monoclinic C10H6CuN4O4 [#14]; r2SCAN+rVV10; onset of opposite-spin states below the top of the valence band 0.67 eV; absolute difference between majority- and minority-spin CBM energies 0.34 eV
monoclinic KPuP2O8 [#12]; r2SCAN+U; onset of opposite-spin states below the top of the valence band 0.17 eV; absolute difference between majority- and minority-spin CBM energies 0.54 eV
TlHgVCl4 [P21/m]; r2SCAN+U+rVV10; onset of opposite-spin states below the top of the valence band 0.26 eV; absolute difference between majority- and minority-spin CBM energies 0.78 eV
K2CmF6 [Immm]; r2SCAN meta-GGA; onset of opposite-spin states below the top of the valence band 0.87 eV; absolute difference between majority- and minority-spin CBM energies 2.90 eV
orthorhombic CaMn2O9P2 [#62]; r2SCAN+U; onset of opposite-spin states below the top of the valence band 1.29 eV; absolute difference between majority- and minority-spin CBM energies 2.54 eV
tetragonal CrFe2O4 [#76]; r2SCAN+U; onset of opposite-spin states below the top of the valence band 0.70 eV; absolute difference between majority- and minority-spin CBM energies 1.05 eV
rhombohedral Mn2Fe3SbP6O24 [#146]; r2SCAN+U; onset of opposite-spin states below the top of the valence band 0.39 eV; absolute difference between majority- and minority-spin CBM energies 0.10 eV
Cs2LiNpCl6 [Fm-3m]; r2SCAN+U; onset of opposite-spin states below the top of the valence band 2.24 eV; absolute difference between majority- and minority-spin CBM energies 0.78 eV
rhombohedral VNb6In2Cl18 [#148]; r2SCAN+U; onset of opposite-spin states below the top of the valence band 0.00 eV; absolute difference between majority- and minority-spin CBM energies 0.00 eV
triclinic Na2CoU2(C2O4)6·4H2O [#2]; r2SCAN+U; onset of opposite-spin states below the top of the valence band 0.73 eV; absolute difference between majority- and minority-spin CBM energies 0.81 eV
triclinic TiNb3P6O24 [#1]; r2SCAN+U; onset of opposite-spin states below the top of the valence band 3.05 eV; absolute difference between majority- and minority-spin CBM energies 0.03 eV
Sn3MoF9 [Cc]; r2SCAN+U; onset of opposite-spin states below the top of the valence band 0.62 eV; absolute difference between majority- and minority-spin CBM energies 0.00 eV
monoclinic FeLi4Si2O7 [#9]; r2SCAN+U; onset of opposite-spin states below the top of the valence band 1.50 eV; absolute difference between majority- and minority-spin CBM energies 0.09 eV
Co3OF5 [Cm]; r2SCAN+U; onset of opposite-spin states below the top of the valence band 0.19 eV; absolute difference between majority- and minority-spin CBM energies 2.19 eV
triclinic Ti8Gd7O26 [#1]; r2SCAN+U; onset of opposite-spin states below the top of the valence band 2.19 eV; absolute difference between majority- and minority-spin CBM energies 0.03 eV
trigonal NiY6Si2S14 [#143]; r2SCAN meta-GGA; onset of opposite-spin states below the top of the valence band 0.30 eV; absolute difference between majority- and minority-spin CBM energies 0.53 eV
orthorhombic Cr2SeSBr2 [#25]; r2SCAN+rVV10; onset of opposite-spin states below the top of the valence band 0.17 eV; absolute difference between majority- and minority-spin CBM energies 1.19 eV
monoclinic TiBi2Tl3Te6 [#12]; r2SCAN+rVV10; onset of opposite-spin states below the top of the valence band 0.23 eV; absolute difference between majority- and minority-spin CBM energies 0.43 eV
monoclinic Eu2CN2Br2 [#12]; r2SCAN meta-GGA; onset of opposite-spin states below the top of the valence band 3.37 eV; absolute difference between majority- and minority-spin CBM energies 0.42 eV
triclinic IrEr6I10 [#2]; r2SCAN+rVV10; onset of opposite-spin states below the top of the valence band 0.09 eV; absolute difference between majority- and minority-spin CBM energies 0.76 eV
monoclinic NbBaF6 [#12]; r2SCAN meta-GGA; onset of opposite-spin states below the top of the valence band 5.01 eV; absolute difference between majority- and minority-spin CBM energies 0.44 eV
Na2BiCrF8 [Cmmm]; r2SCAN+U; onset of opposite-spin states below the top of the valence band 0.77 eV; absolute difference between majority- and minority-spin CBM energies 0.50 eV
Na2Ba4Tc2O11 [Amm2]; r2SCAN meta-GGA; onset of opposite-spin states below the top of the valence band 1.68 eV; absolute difference between majority- and minority-spin CBM energies 0.36 eV
tetragonal PuSrK2F8 [#119]; r2SCAN+U; onset of opposite-spin states below the top of the valence band 1.22 eV; absolute difference between majority- and minority-spin CBM energies 1.00 eV
monoclinic CeRb2P2S7 [#5]; r2SCAN+rVV10; onset of opposite-spin states below the top of the valence band 1.07 eV; absolute difference between majority- and minority-spin CBM energies 0.49 eV
hexagonal Eu4OCl6 [#186]; r2SCAN+rVV10; onset of opposite-spin states below the top of the valence band 4.20 eV; absolute difference between majority- and minority-spin CBM energies 0.44 eV
monoclinic MoVNbO6 [#15]; r2SCAN+U; onset of opposite-spin states below the top of the valence band 2.04 eV; absolute difference between majority- and minority-spin CBM energies 1.05 eV
monoclinic IrCoSr3O6 [#15]; r2SCAN+U; onset of opposite-spin states below the top of the valence band 0.01 eV; absolute difference between majority- and minority-spin CBM energies 2.57 eV
CsYVCl6 [P312]; r2SCAN+U+rVV10; onset of opposite-spin states below the top of the valence band 2.44 eV; absolute difference between majority- and minority-spin CBM energies 0.00 eV
orthorhombic NpCdCsSe3 [#63]; r2SCAN+rVV10; onset of opposite-spin states below the top of the valence band 1.63 eV; absolute difference between majority- and minority-spin CBM energies 0.04 eV
monoclinic Mn5Ca3Cl16 [#8]; r2SCAN+U+rVV10; onset of opposite-spin states below the top of the valence band 0.10 eV; absolute difference between majority- and minority-spin CBM energies 0.13 eV
orthorhombic ULa3O7 [#63]; r2SCAN+U; onset of opposite-spin states below the top of the valence band 1.05 eV; absolute difference between majority- and minority-spin CBM energies 0.14 eV